DFT results

LAK on r2SCAN geometries gives an O atom (bonded to 1 Ga and 2 Zn; 3.53 Å from the defect) at an O vacancy (charge 0; the missing O was bonded to 1 In, 1 Ga and 2 Zn; nearest metals Zn at 1.5 Å, Ga at 1.7 Å, In at 1.9 Å, Zn at 2.6 Å and Zn at 3.6 Å) in a-InGaZnO (In:Ga:Zn = 2:1:2) (remark: such values missed their lab check; a learned potential made the glass) a quadrupole coupling C_Q of ¹⁷O of 4.04 MHz.
HSE06 on r2SCAN geometries predicts that an O atom (bonded to 1 In and 3 Zn; 3.75 Å from the defect) at an O vacancy (charge 0; the missing O was bonded to 1 In, 1 Ga and 1 Zn; nearest metals Ga at 1.5 Å, In at 1.9 Å, Zn at 3.0 Å, Zn at 3.4 Å and Zn at 3.7 Å) in low-density amorphous InGaZnO4 (5.24 g/cm³) (remark: such values missed their lab check; a learned potential made the glass) has a quadrupole coupling C_Q of ¹⁷O of 2.16 MHz.
HSE06 on r2SCAN geometries gives an O atom (bonded to 3 In and 1 Zn; 3.51 Å from the defect) at an O vacancy (charge +2; the missing O was bonded to 3 In and 1 Ga; nearest metals In at 2.0 Å, In at 2.4 Å, In at 2.7 Å, Ga at 2.9 Å and In at 3.2 Å) in a-InGaZnO (In:Ga:Zn = 4:2:3) (remark: such values missed their lab check; a learned potential made the glass) a quadrupole coupling C_Q of ¹⁷O of -1.46 MHz.
HSE06 on r2SCAN geometries gives an O atom (bonded to 2 In and 1 Zn; 3.65 Å from the defect) at interstitial H (charge +1; as a hydroxyl; nearest metals In at 2.7 Å, In at 2.7 Å, In at 2.8 Å, In at 2.8 Å and In at 2.9 Å) in amorphous In-Ga-Zn oxide (In:Ga:Zn = 10:1:1) (remark: such values missed their lab check; a learned potential made the glass) a quadrupole coupling C_Q of ¹⁷O of 4.28 MHz.
HSE06 on r2SCAN geometries predicts that an O atom (bonded to 2 Ga and 2 Zn; 2.46 Å from the defect) at an O vacancy holding one H (charge -1; as H on metal; the missing O was bonded to 3 Ga; nearest metals Ga at 1.8 Å, Ga at 2.0 Å, Ga at 2.3 Å, In at 2.8 Å and Ga at 2.9 Å) in a-InGaZnO (In:Ga:Zn = 1:4:1) (remark: such values missed their lab check; a learned potential made the glass; metals trap two of the electrons, and in HSE06 such forms are almost never as stable as charge +1; includes a lasting rearrangement of the glass) has a quadrupole coupling C_Q of ¹⁷O of 3.19 MHz.
LAK on r2SCAN geometries gives an O atom (bonded to 1 In, 1 Ga and 2 Zn; 3.03 Å from the defect) at an O vacancy holding two H (charge 0; as two H on metals; the missing O was bonded to 3 In and 1 Zn; nearest metals In at 2.1 Å, Zn at 2.3 Å, In at 2.5 Å, In at 2.6 Å and Zn at 3.4 Å) in amorphous In-Ga-Zn oxide (In:Ga:Zn = 1:1:2) (remark: such values missed their lab check; a learned potential made the glass; includes a lasting rearrangement of the glass) a quadrupole coupling C_Q of ¹⁷O of -2.90 MHz.
HSE06 on r2SCAN geometries predicts that an O atom (bonded to 3 In; 2.50 Å from the defect) at an O vacancy holding two H (charge 0; as two H on metals; the missing O was bonded to 1 In and 2 Ga; nearest metals Ga at 1.9 Å, Ga at 2.0 Å, In at 2.3 Å, In at 3.2 Å and Ga at 3.2 Å) in amorphous In-Ga oxide (In:Ga = 3:1) (remark: such values missed their lab check; a learned potential made the glass) has a quadrupole coupling C_Q of ¹⁷O of 6.15 MHz.
HSE06 on r2SCAN geometries predicts that an O atom (bonded to 1 In and 3 Zn; 3.74 Å from the defect) at an O vacancy (charge 0; the missing O was bonded to 1 In, 2 Ga and 1 Zn; nearest metals Ga at 1.7 Å, Ga at 1.7 Å, Zn at 1.8 Å, In at 2.7 Å and Ga at 3.2 Å) in amorphous In-Ga-Zn oxide (In:Ga:Zn = 1:3:6) (remark: such values missed their lab check; a learned potential made the glass) has a quadrupole coupling C_Q of ¹⁷O of 1.78 MHz.
DFT-r2SCAN gives an O atom (bonded to 2 In and 2 Zn at 2.01 to 2.29 Å) in amorphous In-Zn mixed oxide with a molar In-to-Zn ratio of 1:3 (defect-free, quenched sample 4) (remark: such values missed their lab check; a learned potential made the glass) a quadrupole coupling C_Q of ¹⁷O of 3.39 MHz and a field-gradient asymmetry η of 0.83.
LAK on r2SCAN geometries gives an O atom (bonded to 1 In, 2 Ga and 1 Zn; 2.64 Å from the defect) at an O vacancy (charge 0; the missing O was bonded to 3 In and 1 Zn; nearest metals Zn at 1.6 Å, In at 2.0 Å, In at 2.2 Å, In at 2.4 Å and In at 3.6 Å) in a-InGaZnO (In:Ga:Zn = 5:1:3) (remark: such values missed their lab check; a learned potential made the glass; it may ionize in a larger cell) a quadrupole coupling C_Q of ¹⁷O of 2.81 MHz.
DFT-r2SCAN gives an O atom (bonded to 2 In and 1 Zn; to 2 In and 2 Zn without the defect; 2.43 Å from the defect) at an O vacancy holding one H (charge +1; as H on metal; the missing O was bonded to 4 In; nearest metals In at 1.9 Å, In at 2.3 Å, In at 2.3 Å, In at 2.4 Å and In at 3.8 Å) in a-InGaZnO (In:Ga:Zn = 5:1:6) (remark: such values missed their lab check; a learned potential made the glass) a quadrupole coupling C_Q of ¹⁷O of 4.78 MHz and a field-gradient asymmetry η of 0.22.
HSE06 on r2SCAN geometries gives an O atom (bonded to 3 Ga at 1.86 to 1.89 Å) in a-InGaZnO (In:Ga:Zn = 1:3:2) (defect-free, quenched sample 5) (remark: such values missed their lab check; a learned potential made the glass) a quadrupole coupling C_Q of ¹⁷O of 6.40 MHz.
DFT-r2SCAN predicts that an O atom (bonded to 1 In, 1 Ga and 1 Zn; 2.73 Å from the defect) at interstitial H (charge -1; as H on metal; nearest metals Zn at 1.6 Å, In at 2.1 Å, Zn at 2.6 Å, Zn at 2.7 Å and Zn at 3.1 Å) in a-InGaZnO (In:Ga:Zn = 3:1:2) (remark: such values missed their lab check; a learned potential made the glass; usually not the lowest form at this charge) has a quadrupole coupling C_Q of ¹⁷O of 4.26 MHz and a field-gradient asymmetry η of 0.47.
DFT-r2SCAN predicts that an O atom (bonded to 3 In and 1 Zn at 1.91 to 2.23 Å) in amorphous In-Zn mixed oxide with a molar In-to-Zn ratio of 5:1 (defect-free, quenched sample 2) (remark: such values missed their lab check; a learned potential made the glass) has a quadrupole coupling C_Q of ¹⁷O of -1.28 MHz and a field-gradient asymmetry η of 0.35.
DFT-r2SCAN predicts that an O atom (bonded to 3 In at 2.06 to 2.09 Å) (the lower in coupling of 2 such) in amorphous In-Ga-Zn oxide (In:Ga:Zn = 4:1:1) (defect-free, quenched sample 1) (remark: such values missed their lab check; a learned potential made the glass) has a quadrupole coupling C_Q of ¹⁷O of 3.37 MHz and a field-gradient asymmetry η of 0.42.
HSE06 on r2SCAN geometries predicts that an O atom (bonded to 4 In at 2.16 to 2.48 Å) in amorphous In-Zn oxide (In:Zn = 1:1) (defect-free, quenched sample 2) (remark: such values missed their lab check; a learned potential made the glass) has a quadrupole coupling C_Q of ¹⁷O of 3.17 MHz.
HSE06 on r2SCAN geometries predicts that an O atom (bonded to 2 Ga and 1 Zn; to 1 Ga and 2 Zn without the defect; 3.31 Å from the defect) at interstitial H (charge -1; as a hydroxyl; nearest metals Zn at 2.4 Å, Zn at 2.5 Å, Zn at 2.6 Å, Zn at 2.8 Å and Ga at 2.8 Å) in amorphous Ga-Zn oxide (Ga:Zn = 2:1) (remark: such values missed their lab check; a learned potential made the glass; metals trap two of the electrons, and in HSE06 such forms are almost never as stable as charge +1; includes a lasting rearrangement of the glass) has a quadrupole coupling C_Q of ¹⁷O of 5.15 MHz.
LAK on r2SCAN geometries gives an O atom (bonded to 1 In, 1 Ga and 1 Zn; 3.71 Å from the defect) at interstitial H (charge -1; as H on metal; nearest metals Zn at 1.6 Å, Zn at 1.9 Å, Zn at 2.6 Å, Zn at 2.8 Å and Zn at 2.9 Å) in a-InGaZnO (In:Ga:Zn = 1:1:4) (remark: such values missed their lab check; a learned potential made the glass; usually not the lowest form at this charge; includes a lasting rearrangement of the glass) a quadrupole coupling C_Q of ¹⁷O of 4.22 MHz.
DFT-r2SCAN gives an O atom (bonded to 2 Ga; 1.75 Å from the defect) at interstitial H (charge -1; as a hydroxyl; nearest metals Zn at 2.5 Å, Ga at 2.5 Å, Ga at 2.6 Å, Ga at 2.8 Å and Ga at 3.2 Å) in a-InGaZnO (In:Ga:Zn = 2:3:1) (remark: such values missed their lab check; a learned potential made the glass; metals trap two of the electrons, and in HSE06 such forms are almost never as stable as charge +1) a quadrupole coupling C_Q of ¹⁷O of -6.07 MHz and a field-gradient asymmetry η of 0.66.
LAK on r2SCAN geometries predicts that an O atom (bonded to 1 In and 3 Zn; 2.69 Å from the defect) at an O vacancy holding two H (charge +2; as one H on metal and a hydroxyl; the missing O was bonded to 1 In and 3 Zn; nearest metals In at 2.0 Å, Zn at 2.1 Å, Zn at 2.3 Å, Zn at 2.8 Å and Zn at 3.1 Å) in a-InGaZnO (In:Ga:Zn = 3:1:1) (remark: such values missed their lab check; a learned potential made the glass) has a quadrupole coupling C_Q of ¹⁷O of 1.87 MHz.
LAK on r2SCAN geometries gives an O atom (bonded to 1 Ga and 2 Zn; 2.68 Å from the defect) at interstitial H (charge -1; as a hydroxyl; nearest metals In at 2.6 Å, In at 2.7 Å, Zn at 2.8 Å, Ga at 2.8 Å and Zn at 3.2 Å) in a-InGaZnO (In:Ga:Zn = 2:1:1) (remark: such values missed their lab check; a learned potential made the glass; it may ionize in a larger cell; metals trap two of the electrons, and in HSE06 such forms are almost never as stable as charge +1) a quadrupole coupling C_Q of ¹⁷O of 5.25 MHz.
LAK on r2SCAN geometries predicts that an O atom (bonded to 1 Ga and 2 Zn; 3.65 Å from the defect) at interstitial H (charge -1; as H on metal; nearest metals Ga at 1.6 Å, Zn at 2.4 Å, Ga at 3.0 Å, Ga at 3.2 Å and Zn at 3.3 Å) in amorphous Ga-Zn mixed oxide with a molar Ga-to-Zn ratio of 1:1 (remark: such values missed their lab check; a learned potential made the glass; usually not the lowest form at this charge) has a quadrupole coupling C_Q of ¹⁷O of 4.83 MHz.
DFT-r2SCAN gives an O atom (bonded to 3 Ga; 3.01 Å from the defect) at an O vacancy (charge 0; the missing O was bonded to 3 Ga; nearest metals Ga at 1.5 Å, Ga at 1.9 Å, Ga at 2.5 Å, Ga at 3.1 Å and Ga at 3.5 Å) in amorphous Ga-Zn oxide (Ga:Zn = 5:1) (remark: such values missed their lab check; a learned potential made the glass) a quadrupole coupling C_Q of ¹⁷O of 5.76 MHz and a field-gradient asymmetry η of 0.38.
DFT-r2SCAN predicts that an O atom (bonded to 1 In and 2 Ga; 3.21 Å from the defect) at interstitial H (charge -1; as a hydroxyl; nearest metals Ga at 2.3 Å, In at 2.4 Å, Ga at 2.6 Å, Zn at 2.6 Å and In at 2.6 Å) in a-InGaZnO (In:Ga:Zn = 1:2:1) (remark: such values missed their lab check; a learned potential made the glass; metals trap two of the electrons, and in HSE06 such forms are almost never as stable as charge +1; includes a lasting rearrangement of the glass) has a quadrupole coupling C_Q of ¹⁷O of 5.69 MHz and a field-gradient asymmetry η of 0.18.
LAK on r2SCAN geometries predicts that an O atom (bonded to 1 In and 2 Ga; 2.62 Å from the defect) at an O vacancy holding two H (charge +2; as one H on metal and a hydroxyl; the missing O was bonded to 1 In and 3 Ga; nearest metals Ga at 1.9 Å, Ga at 2.2 Å, Ga at 2.3 Å, In at 2.5 Å and Ga at 3.6 Å) in amorphous In-Ga mixed oxide with a molar In-to-Ga ratio of 1:5 (remark: such values missed their lab check; a learned potential made the glass) has a quadrupole coupling C_Q of ¹⁷O of 5.42 MHz.
LAK on r2SCAN geometries predicts that an O atom (bonded to 3 Ga at 1.82 to 1.91 Å) in amorphous Ga2O3 (defect-free, quenched sample 4) (remark: such values missed their lab check; a learned potential made the glass) has a quadrupole coupling C_Q of ¹⁷O of 6.35 MHz.